First-principles data

Within DFT (PBEsol), nickel vanadium germanide (Ni4V2Ge5) in Ibam ([100] axis strained uniaxially by +2%) is found to have a DOS near E_F (about ±0.4 eV) of 0.705 states/eV per atom, an energy relative to the unstrained structure of 3.221 meV atom⁻¹ and a stress along the uniaxial loading direction (positive for tension) of 3.770 GPa.
niobium tungsten molybdenum sulfide (NbW2MoS8) in P3m1 ([1-100] axis strained uniaxially by -1.2%) was studied in HSE12, where its DOS near E_F (about ±0.4 eV) equals 0.156 states/eV per atom.
NbMoSe4 in Pmma was studied in r2SCAN+D3(BJ), where its DOS near E_F (about ±0.4 eV) equals 0.517 states/eV per atom and its total-energy difference E − E(ordered Pmmn) equals 0.792 meV atom⁻¹.
tungsten vanadium nitride (W5VN6) in P3m1 was studied in rVV10, where its DOS near E_F (about ±0.4 eV) equals 0.703 states/eV per atom.